Compound; Symmetry; Method; Result
SrSbS₂F; P1̄, #2; r²SCAN+rVV10; incompressibility K 30.0 GPa
LaIn₃; P6₃/mmc, #194; r2SCAN; "CIE 1976 lightness 88; CIE 1976 a* coordinate -1; b* coordinate in CIELAB colour space 4; colour coordinate C* (CIELAB) 5"
Ca₄Rh; I4₁/amd, #141; r2SCAN; NN Ca–Rh separation 2.78 angstrom
TlFeVSe₃; P2₁/m, #11; r2SCAN; atomic volume 24 A^3/atom
SrPaBr6; C2/c; r²SCAN+rVV10; volume magnetization μ_0M 0.038 T
Tl3As2Br9; Cm; r²SCAN+rVV10; splitting of the top two valence bands 0.58 eV
YbRuIrGe₂; I4̄m2, #119; r2SCAN; atomic volume 18 A^3/atom
SrCuS₂; P4/nmm, #129; r2SCAN; "average Bader volume of Sr 19.2 Å3; average Bader volume of Cu 11.8 Å3; average Bader volume of S 26.8 Å3"
Ti₃Pt₂In₃; P6̄2m, #189; r2SCAN; "average Bader volume of Ti 11.0 Å3; average Bader volume of Pt 23.3 Å3; average Bader volume of In 21.8 Å3"
La₂Pt₄P₃; I4̄m2, #119; r2SCAN; N(E_F) 0.26 per eV per atom
MnNi₄Zn₃; R3̄m, #166; r2SCAN; "11 component of the elastic stiffness tensor in Voigt notation 297 GPa; 12 component of the elastic stiffness tensor in Voigt notation 114 GPa; 13 component of the elastic stiffness tensor in Voigt notation 82.2 GPa; 33 component of the elastic stiffness tensor in Voigt notation 328 GPa; 44 component of the elastic stiffness tensor in Voigt notation 58.3 GPa; 14 component of the elastic stiffness tensor in Voigt notation -45.1 GPa"
La₆IrPt₂N; P2₁/c, #14; r2SCAN; "Pt 5d orbital occupancy per atom 8.9; platinum 5d band centre (filled states only, Fermi level at zero) -3.43 eV; N 2p orbital occupancy per atom 4.0; nitrogen 2p band centre (filled states only, Fermi level at zero) -2.91 eV"
Cs₂CuF₅; P4/mmm, #123; HSE06; theoretical direct band gap 3.49 eV
La₂FeN₃; Immm, #71; r²SCAN shifted to the HSE06 gap; "refractive index extrapolated to infinite wavelength 3.39; high-frequency dielectric constant 11.5; refractive index n (λ = 589 nm) 4.26; birefringence in the long-wavelength limit 0.273; refractive-index anisotropy at 589 nm 2.576; energy at which direct absorption first reaches 1 per micrometre 1.21 eV"
LiAcSiO₄; Pnma, #62; r2SCAN; "E_above_hull 27 meV/atom; energy of cohesion 6.24 eV/atom; ρ_calc 5.90 g cm⁻³; SOC-corrected formation energy -3.214 eV/atom"
ordered Zn₂In₀.₅Ga₀.₅; F4̄3m, #216; r2SCAN; atomic volume 17 A^3/atom
CsRbAu₂ZrTe₄; P2, #3; r²SCAN+SOC; "spin-splitting energy ΔE (VB) 10 meV; k-linear spin-splitting coefficient of the valence band 0.29 eV Å; conduction band spin-splitting energy 20 meV; spin-splitting coefficient α_CB 0.48 eV Å"
Hf6CoP2; P-62m; r2SCAN; "electronic density of states N(E_F) with SO coupling 0.59 per eV per atom; cohesion energy calculated with SO coupling 6.08 eV/atom"
YScPdCu; Amm2, #38; r2SCAN; "zz component of the Y electric-field-gradient tensor in its principal axis system 1.43 ×10²¹ V/m²; asymmetry parameter of the electric field gradient at Y 0.06; zz component of the Sc electric-field-gradient tensor in its principal axis system 1.27 ×10²¹ V/m²; asymmetry parameter of the electric field gradient at Sc 0.58; magnitude of the Sc quadrupole coupling constant 6.73 MHz; frequency of the uppermost Sc NQR line 1.39 MHz"
Cu₁₀Te₄S₁₃; Cm, #8; r2SCAN; occupied S 3p band centre relative to the VBM -4.03 eV
ZrPt2Cu; P4/mmm; r2SCAN; formation energy from the elements -0.8 eV/atom
CaPdTeO6; P-31c; r2SCAN; "O 2p orbital occupancy per atom 5.0; occupied O 2p band centre relative to the VBM -2.69 eV"
CsBiP2S6; P21; r²SCAN+rVV10; "11 component of the elastic stiffness tensor in Voigt notation 39.5 GPa; 12 component of the elastic stiffness tensor in Voigt notation 8.1 GPa; 13 component of the elastic stiffness tensor in Voigt notation 14.9 GPa; 22 component of the elastic stiffness tensor in Voigt notation 30.9 GPa; 23 component of the elastic stiffness tensor in Voigt notation 13.3 GPa; 33 component of the elastic stiffness tensor in Voigt notation 29.0 GPa"
MnSnVF₆; P3̄1c, #163; r²SCAN+U; "Mn atomic magnetic moment μ(Mn) 4.27 μB; V atomic magnetic moment μ(V) -2.28 μB"
LaRuIrSi₂; I4̄m2, #119; r2SCAN; "⟨q_Bader⟩(La) 1.60 e; ⟨q_Bader⟩(Ru) -0.86 e; ⟨q_Bader⟩(Ir) -1.69 e; ⟨q_Bader⟩(Si) 0.47 e"
Ir₂ZnSi; Fm3̄m, #225; r2SCAN; "σ_abs/V for a small spherical nanoparticle in water at λ = 400–700 nm 13 μm²/μm³; σ_abs/V for a small spherical nanoparticle in water at λ = 700–1350 nm 6.3 μm²/μm³"
Bi2AuPuO8; P-1; r2SCAN; formation energy from the elements -1.5 eV/atom
La₄Bi₂S₉; Pnma, #62; r²SCAN+rVV10; atomic volume 25 A^3/atom
Rb₃Ce₃HfS₈; R3̄m, #166; r²SCAN+rVV10; "⟨q_Bader⟩(Rb) 0.81 e; ⟨q_Bader⟩(Ce) 1.88 e; ⟨q_Bader⟩(Hf) 2.28 e; ⟨q_Bader⟩(S) -1.30 e"
BaPd3Sn2; P6mm; HSE06; theoretical VBM–CBM gap 0.0 eV
Mg₄Cu₃Ag; P4/mmm, #123; r2SCAN; "average Bader volume of Mg 6.0 Å3; average Bader volume of Cu 24.9 Å3; average Bader volume of Ag 28.8 Å3"
ZnGa₄Sn; P6/mmm, #191; r2SCAN; "σ_abs/V for a small spherical nanoparticle in water at λ = 400–700 nm 3.2 μm²/μm³; σ_abs/V for a small spherical nanoparticle in water at λ = 700–1350 nm 0.77 μm²/μm³"